Calculations on PtTa2Te2Se4 [C2/m, monoclinic] with r²SCAN+rVV10 yield a density of states within about 0.4 eV of the Fermi level of 0.168 states/eV per atom and an energy of mixing from PtTa2Se6 and PtTa2Te6 in the C2/m structure of -7.829 meV/atom.
With BEEF-vdW, we obtain for a neutral vacancy on the Ti sublattice (site 2 of 2) in Ti4Pd5Zn [P4/mmm, tetragonal] (40-atom simulation cell) a density of states within about 0.4 eV of the Fermi level of 1.036 states/eV per atom.
With r2SCAN, we obtain for Hf substituting for Pt in L12 CrPt3 (1/24 substitution) a density of states within about 0.4 eV of the Fermi level of 0.973 states/eV per atom, a spin polarisation near the Fermi level of 52.72 % and a largest spin moment on one atom of 3.280 μB.
With HSE06, we obtain for TaNb2Ge2 [P4/mbm, tetragonal] a density of states within about 0.4 eV of the Fermi level of 0.422 states/eV per atom.
Calculations on Sb substituting for Bi in Pd6CuBi [P4/mmm, tetragonal] (1/4 substitution) with rev-vdW-DF2 yield a density of states within about 0.4 eV of the Fermi level of 0.917 states/eV per atom.
With r²SCAN+D3(BJ)+SOC, we obtain for a neutral Pt vacancy (site 1 of 4) in Sr3LaPt8 [Cm] (36-atom cell) a density of states within about 0.4 eV of the Fermi level of 0.552 states/eV per atom.
Calculations on BaMg4In8 [C2/m, monoclinic] with HSE06 yield a density of states within about 0.4 eV of the Fermi level of 0.346 states/eV per atom.
With r2SCAN, we obtain for LaPt3Al2 [Cmcm] a density of states within about 0.4 eV of the Fermi level of 0.436 states/eV per atom.
Calculations on Te substituting for P in AgCu5P [P4/mmm, tetragonal] (1/4 substitution) with vdW-DF2 yield a density of states within about 0.4 eV of the Fermi level of 0.322 states/eV per atom.
With r²SCAN+SOC, we obtain for Sb substituting for Si in SrRh2SiGe [Cmme, orthorhombic] (1/6 substitution) a density of states within about 0.4 eV of the Fermi level of 0.514 states/eV per atom.
With r2SCAN, we obtain for a neutral vacancy on the Ni sublattice in Pt4Ni3 [R3, rhombohedral] (28-atom simulation cell) a density of states within about 0.4 eV of the Fermi level of 1.038 states/eV per atom, a spin polarisation near the Fermi level of -49.87 %, a net spin moment of the cell of 15.59 μB and a largest spin moment on one atom of 1.036 μB.
Calculations on Mo2AlC [R3m] with optB88-vdW yield a density of states within about 0.4 eV of the Fermi level of 0.602 states/eV per atom.
Calculations on a neutral vacancy on the Y sublattice (20-fold site) in Y3Ir7Ni2 [C2/m, monoclinic] (36-atom simulation cell) with HSE06 yield a density of states within about 0.4 eV of the Fermi level of 0.626 states/eV per atom.
Calculations on a neutral vacancy on the Al sublattice (next to 8 Al and 2 Ru) in YRuAl11 [P-1, triclinic] (26-atom simulation cell) with r²SCAN+SOC yield a density of states within about 0.4 eV of the Fermi level of 0.370 states/eV per atom.
Calculations on BaAuIn2Ge [I4mm, tetragonal] with PBEsol yield a density of states within about 0.4 eV of the Fermi level of 0.355 states/eV per atom.
With LDA, we obtain for a neutral Sr vacancy in SrAl3Si [I4mm] (45-atom cell) a density of states within about 0.4 eV of the Fermi level of 0.354 states/eV per atom.
Calculations on La4CoSb2 [Cmmm, orthorhombic] with HSE06 yield a density of states within about 0.4 eV of the Fermi level of 0.530 states/eV per atom, a shear modulus (Hill average) of 14.49 GPa, a Young's modulus (Hill average) of 39.51 GPa, a highest zone-centre vibration of the computed cell of 142.7 cm⁻¹, a Poisson's ratio (Hill average) of 0.363 and a longitudinal speed of sound in a polycrystal of 3.130 km/s.
Calculations on V2Te3 [R-3, rhombohedral] with r2SCAN (remark: not the ground state) yield a density of states within about 0.4 eV of the Fermi level of 0.750 states/eV per atom, a spin polarisation near the Fermi level of 87.82 %, a highest zone-centre vibration of the computed cell of 233.2 cm⁻¹ and a largest spin moment on one atom of 2.295 μB.
Calculations on RbAgBr3 [I4/m] with PBEsol yield a density of states within about 0.4 eV of the Fermi level of 0.248 states/eV per atom.
With optB88-vdW, we obtain for BaPtZn [P63/mmc, hexagonal] a density of states within about 0.4 eV of the Fermi level of 0.436 states/eV per atom.
With r²SCAN+rVV10, we obtain for Mg substituting for Cu in Ag2CuSbTe4 [I-42m, tetragonal] (1/5 substitution) a density of states within about 0.4 eV of the Fermi level of 0.380 states/eV per atom.
With HISS, we obtain for Pd3Se4 [C2/m, monoclinic] a density of states within about 0.4 eV of the Fermi level of 0.323 states/eV per atom.
Calculations on a neutral Pd antisite on the Ti site (site 3 of 3) in Ti5Pd3 [P4/mmm, tetragonal] (32-atom simulation cell) with HSE06 yield a density of states within about 0.4 eV of the Fermi level of 0.703 states/eV per atom.
Calculations on a neutral vacancy on the Rh sublattice (5-fold site) in BaRh6Ge4 [P-6m2, hexagonal] (33-atom simulation cell) with r²SCAN+D3(BJ)-ATM yield a density of states within about 0.4 eV of the Fermi level of 0.383 states/eV per atom.